Calculated properties

| Formula | Symmetry | Theory | Result |
|---|---|---|---|
| B5PAs2Sb2 | Imm2, no. 44 | PET-OMAD-S (machine-learned potential) | formation energy 0.12 eV/atom |
| NaYZn2Ga2 | P-3m1, no. 164 | MS1 | density of states within about 0.2 eV of the Fermi level 0.283 states/eV per atom |